Calculated properties

| formula | system | theory | remark | result |
|---|---|---|---|---|
| Ga2O3 (amorphous) | O atom (bonded to 3 Ga; 3.63 Å from the defect) at interstitial H (charge -1; as a hydroxyl; nearest metals Ga at 2.3 Å, Ga at 2.3 Å, Ga at 2.4 Å, Ga at 2.5 Å and Ga at 2.9 Å) | HSE06 on r2SCAN geometries | such values missed their lab check; a learned potential made the glass; metals trap two of the electrons; includes a lasting rearrangement of the glass | quadrupole coupling C_Q of ¹⁷O 5.72 MHz |
| amorphous gallium-zinc oxide (5:1 Ga:Zn) | O atom (bonded to 3 Ga; 3.02 Å from the defect) at interstitial H (charge -1; as a hydroxyl; nearest metals Ga at 2.4 Å, Ga at 2.6 Å, Zn at 2.7 Å, Ga at 3.0 Å and Ga at 3.2 Å) | r²SCAN | such values missed their lab check; a learned potential made the glass; metals trap two of the electrons; includes a lasting rearrangement of the glass | quadrupole coupling C_Q of ¹⁷O 3.48 MHz; field-gradient asymmetry η 0.79 |
| amorphous Ga-Zn oxide (Ga:Zn = 1:1) | O atom (bonded to 2 Ga and 1 Zn; 3.10 Å from the defect) (the higher in coupling of 2 such) at an O vacancy (charge 0; the missing O was bonded to 1 Ga and 3 Zn; nearest metals Zn at 1.4 Å, Zn at 1.8 Å, Zn at 2.1 Å, Ga at 2.2 Å and Ga at 3.5 Å) | LAK on r2SCAN geometries | such values missed their lab check; a learned potential made the glass | quadrupole coupling C_Q of ¹⁷O 4.96 MHz |
| amorphous phase of InGaZnO4 (270 K/ps quench) | O atom (bonded to 1 Ga and 3 Zn; 3.22 Å from the defect) at an O vacancy with one H 3.6 Å away (charge -1; as H on metal; the missing O was bonded to 2 In and 1 Ga; the metals nearest to the vacant site are Zn at 1.5 Å, In at 1.9 Å, Zn at 2.1 Å, Zn at 2.6 Å and Ga at 3.0 Å) | HSE06 on r2SCAN geometries | such values missed their lab check; a learned potential made the glass; metals trap two of the electrons, and in HSE06 such forms are almost never as stable as charge +1; includes a lasting rearrangement of the glass | quadrupole coupling C_Q of ¹⁷O -2.45 MHz |
| a-InGaZnO (In:Ga:Zn = 3:1:1) | O atom (bonded to 2 In, 1 Ga and 1 Zn; 3.10 Å from the defect) at an O vacancy holding one H (charge +1; as H on metal; the missing O was bonded to 2 In and 2 Zn; nearest metals Zn at 1.7 Å, Zn at 1.8 Å, In at 2.5 Å, In at 2.7 Å and Zn at 3.6 Å) | r²SCAN | such values missed their lab check; a learned potential made the glass | quadrupole coupling C_Q of ¹⁷O 2.77 MHz; field-gradient asymmetry η 0.52 |
| a-InGaZnO (In:Ga:Zn = 10:1:1) | O atom (bonded to 4 In; 3.58 Å from the defect) at an O vacancy with one H 3.3 Å away (charge -1; as H on metal; the missing O was bonded to 2 Ga and 1 Zn; the metals nearest to the vacant site are Ga at 1.6 Å, In at 2.0 Å, Ga at 2.2 Å, Zn at 3.3 Å and In at 3.7 Å) | HSE06 on r2SCAN geometries | such values missed their lab check; a learned potential made the glass; it may ionize in a larger cell; metals trap two of the electrons, and in HSE06 such forms are almost never as stable as charge +1; includes a lasting rearrangement of the glass | quadrupole coupling C_Q of ¹⁷O -2.03 MHz |
| amorphous In-Ga oxide (In:Ga = 1:5) | O atom (bonded to 1 In and 2 Ga; to 2 In and 2 Ga without the defect; 2.55 Å from the defect) at interstitial H (charge -1; as a hydroxyl; nearest metals In at 2.5 Å, Ga at 2.6 Å, Ga at 2.6 Å, In at 3.0 Å and Ga at 3.2 Å) | r²SCAN | such values missed their lab check; a learned potential made the glass; metals trap two of the electrons, and in HSE06 such forms are almost never as stable as charge +1 | quadrupole coupling C_Q of ¹⁷O 4.09 MHz; field-gradient asymmetry η 0.21 |
| a-InGaZnO (In:Ga:Zn = 3:2:1) | O atom (bonded to 2 In, 1 Ga and 1 Zn; 3.89 Å from the defect) at interstitial H (charge -1; as a hydroxyl; nearest metals Ga at 2.3 Å, Ga at 2.5 Å, In at 2.6 Å, In at 3.1 Å and In at 3.2 Å) | r²SCAN | such values missed their lab check; a learned potential made the glass; metals trap two of the electrons, and in HSE06 such forms are almost never as stable as charge +1; includes a lasting rearrangement of the glass | quadrupole coupling C_Q of ¹⁷O -3.41 MHz; field-gradient asymmetry η 0.50 |